DFT results

ZrO₂ in the polar orthorhombic Pca2_1 phase, on a (101) polar-phase template at +2% epitaxial strain, each phase in its own minimum-energy orientation / r²SCAN+rVV10 / mean Bader charge of Zr 2.69 e / mean Bader charge of O -1.35 e